Calculated properties

Calculations on a Ge<sub>Al</sub> center in B2 AlPd [#221] (substitution level 1/16) with r2SCAN+rVV10 yield a density of states within about 0.4 eV of the Fermi energy of 0.324 states/eV per atom.

With HSE06 hybrid DFT, we obtain for PdP<sub>3</sub> [#204] a density of states within about 0.4 eV of the Fermi energy of 0.345 states/eV per atom.

With GGA-PBEsol, we obtain for Pb substituting for Cu (site 1 of 2) in Cu3SbS4 [Pmn21] (1 in 12) a density of states within about 0.4 eV of the Fermi energy of 0.377 states/eV per atom.

With GGA-PBEsol, we obtain for In<sub>2</sub>FeO<sub>4</sub> [#141] a density of states within about 0.4 eV of the Fermi energy of 0.448 states/eV per atom, a spin polarization near the Fermi level of -93.71 % and a largest atomic spin magnetic moment of 3.440 μB.

With HSE06 hybrid DFT, we obtain for a Ga<sub>Al</sub> center (next to 5 Al and 6 Cu) in eta2-CuAl [#12] (substitution level 1/15) (remark: doubtful) a density of states within about 0.4 eV of the Fermi energy of 0.158 states/eV per atom.

With SCAN+rVV10, we obtain for a Rh<sub>Ir</sub> center in Ga<sub>2</sub>IrCr [#225] (substitution level 1/8) a density of states within about 0.4 eV of the Fermi energy of 0.367 states/eV per atom, a spin polarization near the Fermi level of 50.52 %, a total spin magnetic moment of the cell of 26.25 μB and a largest atomic spin magnetic moment of 3.382 μB.

With GGA-PBEsol, we obtain for a neutral Ge<sub>Co</sub> center in Co<sub>2</sub>La<sub>5</sub>Ge [#69] (supercell size: 32 atoms) a density of states within about 0.4 eV of the Fermi energy of 0.940 states/eV per atom.

With MS-B86bl, we obtain for a Cl<sub>Se</sub> center (next to 1 Mg and 3 Sc) in Sc<sub>4</sub>YMgSe<sub>8</sub> [#160] (substitution level 1/16) a density of states within about 0.4 eV of the Fermi energy of 0.526 states/eV per atom.